Within r2SCAN, CuO [I4/m] is found to have a mean vibrational wavenumber of the Cu sublattice of 209 cm⁻¹ and a mean vibrational wavenumber of the O sublattice of 428 cm⁻¹.